Calculated properties

| compound | symmetry | system | functional | remark | specific surface energy [J/m^2] |
|---|---|---|---|---|---|
| AuGaTe3 | P-1 | (010) surface, 12.8 Å film | HISS | doubtful: it includes the strain energy of another functional's geometry | 0.13 |